Within the Bethe-Salpeter equation for an X-ray absorption spectrum (on r²SCAN's bands), SrP6N12H4 (space group Fmm2) (remark: at one of N's 4 sites) is found to have a cross-section at the first peak of the N K edge by the Bethe-Salpeter equation of 2.59 Mb.
NOF (space group P212121) was studied in the Bethe-Salpeter equation for an X-ray absorption spectrum (on r²SCAN's bands), where its cross-section at the first peak of the N K edge by the Bethe-Salpeter equation equals 8.38 Mb.
ZnAl2GeN4 (space group I-42m) was studied in the Bethe-Salpeter equation for an X-ray absorption spectrum (on r²SCAN's bands), where its cross-section at the first peak of the N K edge by the Bethe-Salpeter equation equals 2.84 Mb.
Within the Bethe-Salpeter equation for an X-ray absorption spectrum (on r²SCAN's bands), ZnGa2GeN4 (space group Pmn2_1) (remark: at one of N's 3 sites) is found to have a cross-section at the first peak of the N K edge by the Bethe-Salpeter equation of 2.89 Mb.
azane (NH3) (space group P2_12_12_1) was studied in the Bethe-Salpeter equation for an X-ray absorption spectrum (on r²SCAN's bands), where its cross-section at the first peak of the N K edge by the Bethe-Salpeter equation equals 6.50 Mb.
Within the Bethe-Salpeter equation for an X-ray absorption spectrum (on r²SCAN's bands), CsAg(NO3)2 (space group C2/m) (remark: at one of N's 2 sites) is found to have a cross-section at the first peak of the N K edge by the Bethe-Salpeter equation of 7.16 Mb.
Sr2NCl (space group R-3m) was studied in the Bethe-Salpeter equation for an X-ray absorption spectrum (on r²SCAN's bands), where its cross-section at the first peak of the N K edge by the Bethe-Salpeter equation equals 2.90 Mb.
Within the Bethe-Salpeter equation for an X-ray absorption spectrum (on r²SCAN's bands), elemental nitrogen (N) (space group R-3c) is found to have a cross-section at the first peak of the N K edge by the Bethe-Salpeter equation of 13.09 Mb.
Zn3WN4 (space group Pmn2_1) was studied in the Bethe-Salpeter equation for an X-ray absorption spectrum (on r²SCAN's bands), where its cross-section at the first peak of the N K edge by the Bethe-Salpeter equation equals 1.92 Mb.
Within the Bethe-Salpeter equation for an X-ray absorption spectrum (on r²SCAN's bands), Er2O2(CN2) (space group P-3m1) is found to have a cross-section at the first peak of the N K edge by the Bethe-Salpeter equation of 5.01 Mb.
La3SbN2 (space group Pmmn) was studied in the Bethe-Salpeter equation for an X-ray absorption spectrum (on r²SCAN's bands), where its cross-section at the first peak of the N K edge by the Bethe-Salpeter equation equals 2.23 Mb.
caesium nitrate (CsNO3) (space group Pmmn) was studied in the Bethe-Salpeter equation for an X-ray absorption spectrum (on r²SCAN's bands), where its cross-section at the first peak of the N K edge by the Bethe-Salpeter equation equals 7.11 Mb.